AlSi<sub>2</sub>HS (P3m1); rev-vdW-DF2 (remark: doubtful); electron effective mass m* 0.54 m0
Ti8Mg3Cd (C2/m); r2SCAN; speed of sound (shear waves, polycrystal) 3.276 km s⁻¹; θ<sub>D</sub> from the mean sound velocity 409.7 K
VFePtPd (I-4m2); LDA (VWN) (remark: doubtful); calculated band-gap energy 0.00 eV
Ag<sub>2</sub>AlSn (P4/mmm); PBEsol; formation enthalpy 0.04 eV/atom
TlAlSSe (Pm); r²SCAN+D3(BJ); lowest optical-branch frequency at the BZ center (negative for an imaginary mode) 31.87 cm^-1
WRu2Ir (Ama2); r2SCAN; lattice parameter a 4.354 Å; b-axis lattice constant 9.502 Å; lattice parameter c 5.473 Å; theoretical density 16.96 g/cm3; ⟨d<sub>NN</sub>⟩ 2.686 Å
rubidium azide (P4/mmm); LDA; formation enthalpy -0.37 eV/atom; vs observed: RbN3 (I4/mcm): formation enthalpy -0.29 kJ/mol
Cd<sub>7</sub>Se<sub>2</sub>Te<sub>5</sub> (C2/m); PBEsol; mean bond length between the Cd site and its 6 nearest neighbours 2.953 Å